Calculated properties

stannous telluride, two-dimensional (2D) nanosheet
functional: PBE
remark: doubtful: the k-points may have missed a band edge, or a crossing of bands
valence band maximum below the vacuum level: 4.1 eV

MnTiCl6, two-dimensional (2D) nanosheet
functional: PBEsol
valence band maximum below the vacuum level: 6.2 eV

GaTeCl, sheet
functional: PBEsol
valence band maximum below the vacuum level: 6.5 eV

zirconium disulphide, two-dimensional (2D) nanosheet, cell parameters taken from SnS2
functional: HSE06@PBE
valence band maximum below the vacuum level: 7.0 eV

lead(II) selenite, two-dimensional (2D) nanosheet, isotropic in-plane strain of +3%
functional: r2SCAN+SOC
valence band maximum below the vacuum level: 6.3 eV

Sc2Ge2S5, sheet
functional: LDA
valence band maximum below the vacuum level: 6.0 eV

WMoS4, two-dimensional (2D) nanosheet, isotropic in-plane strain of -1%
functional: HSE06@PBE
valence band maximum below the vacuum level: 6.0 eV

HfZrSnS6, sheet, +1.2% biaxial strain in its plane
functional: r²SCAN
valence band maximum below the vacuum level: 7.1 eV